We ran r2SCAN+rVV10 on Sr4BiNTe [Cmcm] and found that its effective mass of holes in the c direction is 0.37 mₑ, its a-axis hole effective mass is 0.44 mₑ and its mh* along b is 1.2 mₑ.